* CTiW in P3m1: PBEsol lowest q = 0 optical phonon frequency ν_opt (minus sign if imaginary) 185.9 cm-1
* AuGeLi2 in F-43m: PET-MAD-S 1.6 (machine-learned potential) lowest q = 0 optical phonon frequency ν_opt (minus sign if imaginary) 125.7 cm-1
* GeZnSn2O6 in R3: SevenNet-0 (machine-learned potential) (remark: doubtful: it relaxed to a cell whose proportions differ from the given one's by over 8%) lowest q = 0 optical phonon frequency ν_opt (minus sign if imaginary) 96.71 cm-1
* dolomite-type B2BaO6Ti, +3% strain along [0001], no Poisson relaxation: PBEsol lowest q = 0 optical phonon frequency ν_opt (minus sign if imaginary) 85.86 cm-1, ε∞ (isotropic average) 4.124, zero-frequency electronic refractive index (directional average) 2.031, birefringence n∥ − n⊥ relative to the optic axis -0.256